DFT results

Within rev-vdW-DF2, NH3 adsorbed on bare Ir(111) (coverage 0.98 per nm², intact) (remark: the same calculation in r2SCAN+rVV10 missed its lab check) is found to have an adsorption energy (negative if bound) of -1.26 eV.